Calculated properties

* Sc$_6$As$_2$P$_3$S (P$\bar{1}$, triclinic), Zr atom occupying a Sc lattice site (next to 1 As, 3 P and 2 S), 1 out of 18: N12 electronic DOS in a window of about ±0.4 eV centered on the Fermi energy 0.259 states/eV per atom
* Rb2AcLaS4 (P2/m), As substituting for S (next to 2 Ac, 1 La and 3 Rb), 1 in 16: HSE06 (remark: doubtful: it includes the strain energy of another functional's geometry) substitutional energy 3.30 eV
* Ga$_2$In$_2$PAs$_3$ (Pm, monoclinic), neutral In vacancy (next to 3 As and 1 P), supercell size: 32 atoms: PBEsol computed HOMO-LUMO energy gap ΔE$_{HL}$ 0.000 eV
* NiBaGe (Pnma, orthorhombic), Sb atom occupying a Ge lattice site, 1 out of 8: PBEsol electronic DOS in a window of about ±0.4 eV centered on the Fermi energy 0.588 states/eV per atom
* ZrCo5 (F-43m), Cu substituting for Co (16-fold site), 1 in 20: PBEsol substitutional energy 0.00 eV
* W$_6$V$_7$Nb (Pm, monoclinic): PET-MAD-S 1.6 (machine-learned potential) volume 14.9 A^3/atom
* CuPt-ordered GaP$_{0.5}$As$_{0.5}$: HSEsol computed E$_{gap}$ 1.81 eV [observed: GaP0.5As0.5 (alloy, F-43m): band gap 2.05 eV]
* ScNbGe (I4/mmm), (001) surface, 7.4 Å film: PBEsol work function Φ 2.99 eV
* GaNi$_2$Y$_2$ (Immm, orthorhombic): HSE06 electronic DOS in a window of about ±0.2 eV centered on the Fermi energy 0.445 states/eV per atom
* Ni$_{14}$MnAs (P4/mmm, tetragonal), neutral Mn antisite on the Ni site (site 2 of 5), supercell size: 32 atoms: r2SCAN average outward displacement of the defect's nearest neighbors 0.028 Å, maximum change in position of a host atom 0.034 Å
* GeSeTe (P2$_1$/m, monoclinic): r2SCAN (remark: doubtful: it includes the strain energy of another functional's geometry) heat of formation -0.09 eV per atom
* ScNaS$_2$ (11$\bar{2}$0) (R$\bar{3}$m, rhombohedral), thickness t = 7.4 Å: PBEsol computed minimum vertical band gap 2.043 eV